Q: What does r²SCAN give for YPdIn$_2$ intermetallic (Cmcm)?
A: The formation energy per atom is -0.76 eV atom⁻¹.

Q: What does r²SCAN give for the (010) surface of Ca7Zn16SiSb16 (C2/m)?
A: The surface energy γ is 0.50 J/m².

In experiments on GaSe (P63/mmc), the density is 5.03 g/cm³ (hexagonal).
Q: What does vdW-DF-cx give for 2H β-GaSe?
A: The theoretical density is 5.06 g/cm3 and the energy above the lowest-energy combination of other phases is -67 meV atom⁻¹.

Task: estimate the r²SCAN result for the (112) surface of strontium beryllium zinc silicide (Sr$_3$Be$_2$ZnSi$_3$) (Cmcm).
Answer: WF 3.20 eV

Q: What does r²SCAN give for MnCo intermetallic (P4/mmm)?
A: The max. atomic moment is 3.51 Bohr magnetons, the spontaneous magnetization is 0.06 T, the absolute DOS spin polarization at E$_F$ is 5 % and the E(lowest non-FM order) − E(FM) is -118 meV per magnetic atom.

Task: estimate the r²SCAN result for BaTi10Tc8Ge2 (P4/nmm).
Answer: formation energy per atom -0.57 eV atom⁻¹

Task: estimate the r2SCAN+rVV10 result for Cd$_3$AsCl$_3$ (Pm).
Answer: theoretical density 4.21 g/cm3, energy above the lowest-energy combination of other phases 71 meV atom⁻¹ and energy of cohesion 2.47 eV atom⁻¹

Task: estimate the r²SCAN result for indium niobium nitride (InNbN$_2$) (P6$_3$/mmc).
Answer: formation energy per atom -0.49 eV atom⁻¹

Task: estimate the r²SCAN result for a neutral O vacancy in Ca3CdTe4O16 (P2) (O-rich).
Answer: ΔE$_f$ 1.97 eV

Task: estimate the r²SCAN result for the (0001) surface of zirconium mercury carbide (Zr$_3$Hg$_2$C$_2$) (R$\bar{3}$m) (remark: on (0001), next to Hg).
Answer: r2SCAN energy of H$_2$O fragments coadsorbed on neighboring sites 0.32 eV

Task: estimate the r²SCAN result for zirconium indium carbide (Zr$_3$InC$_2$) (P6$_3$/mmc).
Answer: total magnetic moment per atom 0.00 μ_B/atom

Q: What does r²SCAN give for CuMgBeAlS$_4$ (P2$_1$/c)?
A: The bulk elastic modulus is 66 GPa.

Q: What does r2SCAN+rVV10 give for HgScInSnS$_6$ (P2/c)?
A: The formation energy per atom is -0.93 eV atom⁻¹.

Q: What does r²SCAN give for cesium tantalum vanadium nitride (Cs$_2$TaVN$_4$) (F$\bar{4}$3m)?
A: The computed band gap E$_g$ is 1.40 eV.

Q: What does GGA-PBEsol give for Cs$_2$SiTe$_3$ (C2/m)?
A: The theoretical density is 4.31 g/cm3 and the energy above the lowest-energy combination of other phases is 3 meV atom⁻¹.

Q: What does r²SCAN give for molybdenum iron arsenide (MoFe$_6$As$_4$) (I4mm)?
A: The bulk elastic modulus is 69 GPa.

Task: estimate the HSE result for MgIr2S4 (Fd-3m).
Answer: computed band gap E$_g$ 2.27 eV

Q: What does GGA-PBEsol give for the (100) surface of MoBe$_2$ intermetallic (Fd$\bar{3}$m)?
A: The WF is 4.21 eV.

Q: What does LAK give for TiNiSn intermetallic (F$\bar{4}$3m)?
A: The formation energy per atom is -0.42 eV atom⁻¹.

Task: estimate the r²SCAN result for Ca2RuO4 (P21/c).
Answer: formation energy per atom -2.38 eV atom⁻¹

Task: estimate the r²SCAN result for the (122) surface of LaThB4C2 (Pbam).
Answer: WF 2.59 eV

Task: estimate the r²SCAN result for LiMg$_2$Ni$_3$Al$_2$ intermetallic (P4/mmm).
Answer: formation energy per atom -0.38 eV atom⁻¹

Task: estimate the r²SCAN result for NaCu3HfSnO6 (C2).
Answer: total magnetic moment per atom 0.00 μ_B/atom

Task: estimate the r²SCAN result for LaCoAl intermetallic (P4/nmm).
Answer: formation energy per atom -0.23 eV atom⁻¹